DFT results

gaseous SbH2(SMe), name: dihydrido(methanethiolato)antimony by ωB97M-V//ωB97X-D3(BJ) → Sb 5p character of the excess-electron orbital in the relaxed anion 62 %, S 3p character of the excess-electron orbital in the relaxed anion 29 %, residual weight of the relaxed anion's extra-electron orbital after projecting out the occupied free-atom shells 5 %, rms radius of the added electron's orbital at the anion equilibrium geometry 2.5 Å
gaseous SbFBr2, name: dibromofluoroantimony by ωB97M-V//ωB97X-D3(BJ) → Sb 5p character of the excess-electron orbital in the relaxed anion 76 %, Br 4p character of the excess-electron orbital in the relaxed anion 17 %, F 2p character of the excess-electron orbital in the relaxed anion 4 %, rms radius of the added electron's orbital at the anion equilibrium geometry 2.0 Å
gaseous SbHF, name: fluorohydridoantimony by ωB97M-V//ωB97X-D3(BJ) → Sb 5p character of the excess-electron orbital in the relaxed anion 94 %, F 2p character of the excess-electron orbital in the relaxed anion 4 %, rms radius of the added electron's orbital at the anion equilibrium geometry 1.9 Å
gaseous SbCl2, name: antimony dichloride by ωB97M-V//ωB97X-D3(BJ) (remark: a ground state's spin is unsure) → Sb 5p character of the excess-electron orbital in the relaxed anion 88 %, Cl 3p character of the excess-electron orbital in the relaxed anion 10 %, rms radius of the added electron's orbital at the anion equilibrium geometry 1.9 Å